Computed values

Formula	System	Functional	Remark	⁷¹Ga quadrupolar coupling constant C_Q [MHz]
low-density a-InGaZnO4 (ρ = 5.53 g/cm³)	Ga atom (bonded to 5 O at 1.85 to 2.23 Å), pristine, quenched model 8	LAK on r²SCAN geometries	such values missed their lab check; a learned potential made the glass	-14.9